Simulation summary

Q: What does DD-PBE0 on HSE06 geometries give for substitutional Cu on the Ga site in gallium monophosphide (charge -1, spin 1/2, about C1 symmetry, nucleus: P with 1 Cu at 2.29 Å and 3 Ga at 2.32 to 2.35 Å, 2.29 Å from the atom with the most spin) (remark: the isotropic part lacks core polarization)?
A: The ³¹P Fermi contact hyperfine constant is 35.2 MHz and the dipolar ³¹P hyperfine coupling T (A∥ = A_iso + 2T) is 20.4 MHz.